r2SCAN+rVV10 predicts that BiScSe2 in R-3m has a volume of 27.2 Å³ per atom.
r2SCAN meta-GGA gives Ac4As3S in Cmmm a volume of 32.1 Å³ per atom.
r2SCAN meta-GGA gives LaMo5O8 in P21/c a bulk modulus of 209 GPa.
Boltzmann equation in r2SCAN+rVV10 predicts that Se4Sn3 in Pbam (temperature: 300) (remark: without scattering by electrons) has a mean lattice thermal conductivity at 300 K by the Boltzmann equation in r2SCAN of 1.11 W/(m K), a lattice thermal conductivity in its worst direction at 300 K by the Boltzmann equation in r2SCAN of 0.73 W/(m K) and a ratio of the best direction's lattice thermal conductivity to the worst's at 300 K by the Boltzmann equation in r2SCAN of 2.50.
r2SCAN+D4 gives STeTi in P2_1/m a formation energy of -1.18 eV per atom.
r2SCAN+U predicts that Ti2VO4 in Fdd2 has a shear modulus of 86 GPa and a Young's modulus of 221 GPa.
GGA-PBEsol gives MoScSi in P-62m a volume of 16.3 Å³ per atom.
r2SCAN meta-GGA predicts that BaO5Ti2(010) surface in Cmcm has a surface energy of 0.43 J/m².